First-principles data

| Compound | Space group | System | Theory | Remark | Result |
|---|---|---|---|---|---|
| Ga4N2AsSb | P-4m2, no. 115 | - | DFT (r2SCAN) | - | density of states within about 0.2 eV of the Fermi energy 0.222 states/eV per atom |
| TaNi7 | P-6m2 | - | SCAN | doubtful: the average over energy may be far from the value at the Fermi level itself, and can even change the other way | density of states within about 0.2 eV of the Fermi energy 1.403 states/eV per atom |
| SrTaB4 | P6/mmm, no. 191 | - | PBEsol+SOC | - | density of states within about 0.2 eV of the Fermi energy 0.278 states/eV per atom |
| Zr2BiAs | R-3m, no. 166 | - | DFT (LDA) | - | density of states within about 0.2 eV of the Fermi energy 0.425 states/eV per atom; Fermi-surface average of v_F 3.854 10⁵ m/s |
| tungsten digermanide | I4/mmm, no. 139 | - | WC | - | density of states within about 0.2 eV of the Fermi energy 0.293 states/eV per atom; Fermi-surface average of v_F 4.633 10⁵ m/s |
| AuCu2Li | I-4m2, no. 119 | +2.4% isotropic strain within the (110) plane | hybrid DFT (HSE06) | - | density of states within about 0.2 eV of the Fermi energy 0.218 states/eV per atom; Fermi-surface average of v_F 12.02 10⁵ m/s |
| α-molybdenum monoboride | - | 10 GPa | hybrid DFT (HSE06) | - | density of states within about 0.2 eV of the Fermi energy 0.244 states/eV per atom |
| RhPd | I41/amd | +2% uniaxial strain along [001] | LAK | - | density of states within about 0.2 eV of the Fermi energy 1.647 states/eV per atom; Fermi-surface average of v_F 3.057 10⁵ m/s |
| BaMn2Al2 | I4/mmm, no. 139 | - | DFT (r2SCAN) | - | density of states within about 0.2 eV of the Fermi energy 0.948 states/eV per atom; G_VRH 26.78 GPa; Young's modulus E in the Hill approximation 66.92 GPa; highest spin moment of any atom 4.277 μB; ν_VRH 0.249; aggregate compressional wave velocity V_P 4.402 km s⁻¹ |
| FeTe3 | P2_1/m, no. 11 | - | WC | - | density of states within about 0.2 eV of the Fermi energy 0.730 states/eV per atom |
| MgReS4 | Cmmm | - | TPSS | - | density of states within about 0.2 eV of the Fermi energy 0.477 states/eV per atom; spin polarization around the Fermi energy 7.85 %; highest spin moment of any atom 0.743 μB |
| WCu7 | Fm-3m, no. 225 | - | BEEF-vdW | - | density of states within about 0.2 eV of the Fermi energy 1.085 states/eV per atom |